| formula | functional | remark | result |
|---|---|---|---|
| film of largely disordered Au3Ca on Al2O3, interfacial oxygen 2 nm⁻² | r2SCAN | a learned potential made the glass; this method failed its lab check | effective work function 4.586 eV |
| film of crystalline Cu3Nb on Al2O3, interfacial oxygen 2 nm⁻² | r2SCAN | a learned potential made the glass; this method failed its lab check | effective work function 4.552 eV |
| film of Tl3Pt on Al2O3 | r2SCAN | a learned potential made the glass; this method failed a lab check: effective work function on HfO₂ | effective work function 3.855 eV |
| film of largely disordered AlHf on HfO2, interfacial oxygen 4.5 nm⁻² | r2SCAN | a learned potential made the glass; this method failed its lab check | effective work function 3.596 eV |
| crystalline Ta on amorphous HfSiO4 with 7 O/nm² between them | r2SCAN | a learned potential made the glass; this method failed its lab check | effective work function 4.080 eV |
| film of largely disordered AlSc on Al2O3, interfacial oxygen 4.5 nm⁻² | r2SCAN | a learned potential made the glass; this method failed its lab check | effective work function 3.302 eV |
| film of crystalline Ru3Pd on ZrO2, interfacial oxygen 4.5 nm⁻² | r2SCAN | a learned potential made the glass; this method failed its lab check | effective work function 5.186 eV |
| film of crystalline MoN on HfSiO4 | r2SCAN | a learned potential made the glass; this method failed its lab check | effective work function 4.128 eV |
| largely disordered RhZr on amorphous HfO2 | r2SCAN | a learned potential made the glass; this method failed its lab check | effective work function 3.806 eV |
| largely disordered Be3Ni on amorphous ZrO2 with 4.5 O/nm² between them | r2SCAN | a learned potential made the glass; this method failed its lab check | effective work function 3.627 eV |
| film of crystalline W3MoN4 on HfO2, interfacial oxygen 4.5 nm⁻² | r2SCAN | a learned potential made the glass; this method failed its lab check | effective work function 4.855 eV |
| film of La3Os on ZrO2 | r2SCAN | a learned potential made the glass; this method failed a lab check: effective work function on HfO₂ | effective work function 3.550 eV |
| film of crystalline MoTiN2 on Al2O3, interfacial oxygen 4.5 nm⁻² | r2SCAN | a learned potential made the glass; this method failed its lab check | effective work function 5.504 eV |
| film of Be3Co on ZrO2 | r2SCAN | a learned potential made the glass; this method failed a lab check: effective work function on HfO₂ | effective work function 3.732 eV |
| film of largely disordered Y3Ir on Al2O3, interfacial oxygen 2 nm⁻² | r2SCAN | a learned potential made the glass; this method failed its lab check | effective work function 3.209 eV |
| film of crystalline NbTiN2 on ZrO2, interfacial oxygen 7 nm⁻² | r2SCAN | a learned potential made the glass; this method failed its lab check | effective work function 5.005 eV |
| film of crystalline TaYN2 on Al2O3, interfacial oxygen 4.5 nm⁻² | r2SCAN | a learned potential made the glass; this method failed its lab check | effective work function 3.841 eV |
| film of crystalline TaWN2 on HfO2 | r2SCAN | a learned potential made the glass; this method failed its lab check | effective work function 4.462 eV |
| crystalline NbVC2 on amorphous Al2O3 with 2 O/nm² between them | r2SCAN | a learned potential made the glass; this method failed its lab check | effective work function 5.185 eV |
| film of crystalline W3Ta on Al2O3, interfacial oxygen 4.5 nm⁻² | r2SCAN | a learned potential made the glass; this method failed its lab check | effective work function 4.527 eV |
| film of Ir3Be on SiO2 | r2SCAN | a learned potential made the glass | effective work function 4.596 eV; work function of the parted electrode 4.701 eV; unrelaxed work of separation 1.480 J/m² |
| film of crystalline Ni3W on Al2O3, interfacial oxygen 4.5 nm⁻² | r2SCAN | a learned potential made the glass; this method failed its lab check | effective work function 5.114 eV |
| film of Tl3Ta on SiO2 | r2SCAN | a learned potential made the glass | effective work function 3.932 eV; work function of the parted electrode 3.697 eV; unrelaxed work of separation 0.171 J/m² |
| film of crystalline Ta3MoN4 on ZrO2, interfacial oxygen 7 nm⁻² | r2SCAN | a learned potential made the glass; this method failed its lab check | effective work function 4.798 eV |